crystal & symmetry & system & theory & remark & result & lab value \\
\hline
GaAl2In3P6 & C2/m & - & hybrid DFT (HSE06) & - & ΔHf -0.11 eV per atom & - \\
Al3P2As & Imm2 & - & DFT (PBEsol) & - & ε(0) 10.9 & - \\
AgZn2GaO4 & I-42m & - & hybrid DFT (HSE06) & - & theoretical direct band gap 1.903 eV & - \\
B1 strontium oxide & - & - & r2SCAN0 & - & theoretical direct band gap 5.916 eV & smallest direct gap = 5.79 eV (NaCl type, single crystal, 2 K, direct gap at X point) \\
Ga2V2Y & I4/mmm & at 15 gigapascals & HISS & - & density of electronic states g(E) within roughly 0.2 eV on either side of the Fermi level 0.620 states/eV per atom & - \\
GaAu2Ni & Pmmm & - & DFT (r2SCAN) & - & cell volume per atom 15.2 A^3/atom & - \\
Sn8S3Se4Te & R3m & - & PET-MAD-S 1.6 (machine-learned potential) & without LO-TO splitting & highest Γ-point phonon frequency 223 cm-1 & - \\
zinc metavanadate & C2 & biaxially strained by +1.5% in the (100) plane & DFT (PBEsol) & - & cell volume per atom 13.8 A^3/atom & - \\
strontium orthogermanate & I4/mmm & - & DFT (PBEsol) & - & theoretical band gap 2.86 eV & - \\
TiGe & P63/mmc & - & DFT (LDA) & - & density of electronic states g(E) within roughly 0.2 eV on either side of the Fermi level 0.269 states/eV per atom; average vF 3.576 10⁵ m/s & - \\
GaAlPt4Fe4 & P2/m & - & DFT (PBEsol) & - & net spin moment 1.11 Bohr magnetons per atom & - \\
Ni2ZrSi2 & I4/mmm & +2.4% equibiaxial strain in (001), other strain components zero & r2SCAN+SOC & - & density of electronic states g(E) within roughly 0.2 eV on either side of the Fermi level 0.533 states/eV per atom; strain-induced change in total energy 18.09 meV atom⁻¹; ⟨σ∥⟩ (tension positive) 8.347 GPa & - \\
chalcopyrite-type zinc tin antimonide & - & +1.5% equibiaxial strain in (110), other strain components zero & DFT (r2SCAN) & - & nearest-neighbor distance averaged over all atoms 2.715 Å; shortest Sn–neighbor distance in the first coordination shell 2.854 Å; maximum first-shell Sn–neighbour separation r_max 2.864 Å & - \\
SnSc4N2Se & P-6m2 & - & DFT (PBEsol) & - & cell volume per atom 15.8 A^3/atom & - \\
fcc copper & - & biaxially strained by +1% in the (110) plane & r2SCAN+D3(BJ) & - & density of electronic states g(E) within roughly 0.2 eV on either side of the Fermi level 0.283 states/eV per atom; average vF 11.44 10⁵ m/s; intraband plasma frequency ωp (isotropic average) 9.312 eV; directionally averaged resistivity–mean free path product 6.525 10⁻¹⁶ Ω m²; strain-induced change in total energy 2.307 meV atom⁻¹; ⟨σ∥⟩ (tension positive) 3.101 GPa & unstrained Cu (Fm-3m): plasma energy = 9.3 eV (bulk, Drude parameter) \\
W5Ta & Cmmm & - & EAM (force field) & - & G_VRH 139.9 GPa; Hill-averaged Young's modulus 361.3 GPa; VRH Poisson's ratio 0.291; polycrystalline longitudinal sound velocity 5.015 km s⁻¹; S-wave velocity of the polycrystalline material 2.722 km s⁻¹; θD from the mean sound velocity 357.9 K & - \\